Computed values

Crystal & Space group & System & Functional & Remark & Result \\
\hline
zinc-blende GaAs & F-43m & B on Ga's site next to Mg on Ga's site & HSE06 hybrid DFT & - & binding energy E_b (positive if bound) for B(Ga)^{0} + Mg(Ga)^{-1} → (B(Ga)-Mg(Ga))^{-1} 0.06 eV \\
SrBiTaO6 & P-31c, No. 163 & (10-10) surface, terminated by Bi (out of BiTa), with half a layer of O, half a layer of O, Ta (out of BiTa) and Sr2O4 beneath, from the bulk band edges & HSE06 hybrid DFT & - & electron affinity 3.8 eV \\
triclinic CaSi2O5 & - & Li replacing Ca, 2i site at (0.11, 0.53, 0.21) & r²SCAN with HSE06 band edges & further charges may be stable & E(0/-1) - E_VBM 1.58 eV; E_CBM - E(0/-1) 5.35 eV \\
Sr3MoO6 & P21/c, No. 14 & O vacancy, 4e site (0.18, 0.05, 0.28) & r²SCAN with HSE06 band edges & further charges may be stable; From another starting structure this defect rearranged the whole cell, so a lower form exists, its energies are upper limits, and its levels may be wrong & E(+2/+1) - E_VBM 2.55 eV; E_CBM - E(+2/+1) 1.14 eV \\
Sr2CaSn5 & Cmcm, No. 63 & (0 0 1) surface, terminated by half a layer of Sn, with 2 Sr beneath & r2SCAN meta-GGA & - & workfunction 3.0 eV \\
La2Rh7 & R-3m, No. 166 & neutral Rh vacancy, Wyckoff position 6c at (0, 0, 0.11), Rh-rich limit & r2SCAN meta-GGA & - & defect formation enthalpy ΔH_f 0.8 eV \\
Mg4P6N12S & I-43m & neutral N vacancy, N-rich & r2SCAN meta-GGA & - & E_f (unrelaxed) 4.38 eV; change in total magnetization 1 μB \\
2H-WS2 & - & O-vacancy pair (O(S)–V(W)) & HSE06 hybrid DFT & another spin is within 0.1 eV & μ_spin(q = -2) 0 μB \\